DFT results

1. rock-salt YS in Fm-3m: LAK near-Fermi-level density of states (DOS, window half-width ≈ 0.2 eV) 0.463 states/eV per atom, mean magnitude of the group velocity on the Fermi surface 8.641 10⁵ m/s
2. NbSSe, freestanding sheet: DFT-PBE near-Fermi-level density of states (DOS, window half-width ≈ 0.2 eV) 0.930 states/eV per atom
3. CoCuBC in Amm2: DFT-r2SCAN near-Fermi-level density of states (DOS, window half-width ≈ 0.2 eV) 0.486 states/eV per atom, mean magnitude of the group velocity on the Fermi surface 2.982 10⁵ m/s
4. SrY2CoO5 in Immm, -2.4% biaxial strain in the (001) plane: DFT-PBEsol near-Fermi-level density of states (DOS, window half-width ≈ 0.2 eV) 0.164 states/eV per atom, degree of spin polarisation around E_F -45.86 %, E(ε) − E(0) 14.89 meV per atom, average of the two in-plane principal stresses (tension taken as positive) -8.135 GPa
5. TiTa2NbC4 in C2/m, +2% uniaxial strain along [100], other dimensions held: DFT-PBEsol near-Fermi-level density of states (DOS, window half-width ≈ 0.2 eV) 0.325 states/eV per atom, E(ε) − E(0) 7.156 meV per atom, uniaxial stress (tension positive) 10.98 GPa
6. TiNbO4 in Cmmm, +3% uniaxial strain along [001]: DFT-PBEsol near-Fermi-level density of states (DOS, window half-width ≈ 0.2 eV) 0.653 states/eV per atom
7. Pb2ZrNbO6 in P4/mmm, +1.2% shear strain between [110] and [001]: DFT-PBE (remark: doubtful: the cells may differ in a second way, such as a distortion that only some of them made, so their differences needn't come from the stated change) near-Fermi-level density of states (DOS, window half-width ≈ 0.2 eV) 0.327 states/eV per atom
8. ordered InSe0.75S0.25 in Pm-3m, +3% uniaxial strain along [111]: DFT (LDA) near-Fermi-level density of states (DOS, window half-width ≈ 0.2 eV) 0.499 states/eV per atom, uniaxial stress (tension positive) 1.213 GPa
9. PdCd3 in Pm-3m: DFT-PBE near-Fermi-level density of states (DOS, window half-width ≈ 0.2 eV) 0.320 states/eV per atom
10. Ta2InC in P63/mmc: DFT-PBE near-Fermi-level density of states (DOS, window half-width ≈ 0.2 eV) 0.424 states/eV per atom
11. A15 V3Ga in Pm-3n, +2.25% uniaxial strain along [001]: DFT (LDA) near-Fermi-level density of states (DOS, window half-width ≈ 0.2 eV) 1.862 states/eV per atom
12. ZrRuGe2Si2 in C2, -3% uniaxial strain along [010]: DFT-r2SCAN (remark: doubtful: the average over energy may be far from the value at the Fermi level itself, and can even change the other way) near-Fermi-level density of states (DOS, window half-width ≈ 0.2 eV) 0.196 states/eV per atom
13. Nb3V2N5 in I4/mmm: DFT-PBEsol near-Fermi-level density of states (DOS, window half-width ≈ 0.2 eV) 0.675 states/eV per atom, degree of spin polarisation around E_F 17.56 %, maximum spin magnetic moment on a single atom 0.693 μ_B
14. FeCoB2 in I-4m2: DFT-PBE near-Fermi-level density of states (DOS, window half-width ≈ 0.2 eV) 0.493 states/eV per atom, degree of spin polarisation around E_F -50.09 %, maximum spin magnetic moment on a single atom 1.647 μ_B
15. C15 ZrCo2 in Fd-3m, on the lattice of ZrCr2: DFT-PBEsol near-Fermi-level density of states (DOS, window half-width ≈ 0.2 eV) 1.340 states/eV per atom, degree of spin polarisation around E_F -41.94 %, maximum spin magnetic moment on a single atom 0.765 μ_B
16. Fe3Co2Pd5 in C2/m, +1.6% biaxial strain in the (100) plane, other dimensions held: DFT (LDA) near-Fermi-level density of states (DOS, window half-width ≈ 0.2 eV) 1.052 states/eV per atom, degree of spin polarisation around E_F -72.79 %, maximum spin magnetic moment on a single atom 2.998 μ_B
17. CuPbAs in P42/mmc: DFT-r2SCAN near-Fermi-level density of states (DOS, window half-width ≈ 0.2 eV) 0.178 states/eV per atom
18. InCuNiSn in F-43m: DFT-PBEsol near-Fermi-level density of states (DOS, window half-width ≈ 0.2 eV) 0.502 states/eV per atom, mean magnitude of the group velocity on the Fermi surface 7.104 10⁵ m/s
19. CoNiTe2 in P-3m1, at 20 GPa: DFT-r2SCAN near-Fermi-level density of states (DOS, window half-width ≈ 0.2 eV) 0.559 states/eV per atom, mean magnitude of the group velocity on the Fermi surface 4.083 10⁵ m/s
20. CsCl-type TiFe: WC near-Fermi-level density of states (DOS, window half-width ≈ 0.2 eV) 0.292 states/eV per atom, mean magnitude of the group velocity on the Fermi surface 4.611 10⁵ m/s
21. face-centered cubic rhodium metal: LDA (VWN) near-Fermi-level density of states (DOS, window half-width ≈ 0.2 eV) 1.350 states/eV per atom, mean magnitude of the group velocity on the Fermi surface 5.924 10⁵ m/s
22. CuNi3Al4 in P4/mmm, on the lattice of PtNi3Al4: DFT-PBEsol near-Fermi-level density of states (DOS, window half-width ≈ 0.2 eV) 0.324 states/eV per atom
23. AuTe2Cl in Cmcm, +1% uniaxial strain along [100]: DFT-PBE (remark: doubtful) near-Fermi-level density of states (DOS, window half-width ≈ 0.2 eV) 0.107 states/eV per atom
24. Ru2PtCoAl in I4mm: DFT-PBEsol near-Fermi-level density of states (DOS, window half-width ≈ 0.2 eV) 1.231 states/eV per atom, degree of spin polarisation around E_F -0.19 %